* slab model of the orthorhombic Pca21 ZrO₂ (111) surface (free-standing, 10 cation layers), P_s along c, 1 × (OH⁻ on the + face, H⁺ on the − face) adsorbed per cell of area 46 Å²: r2SCAN+rVV10 (remark: not checked against measurements) effective coordination number (ECoN) of cation layer 7 from the positive polar face 6.8, effective coordination number (ECoN) of cation layer 8 from the positive polar face 6.8, effective coordination number (ECoN) of cation layer 9 from the positive polar face 6.7, effective coordination number (ECoN) of cation layer 10 from the positive polar face 5.8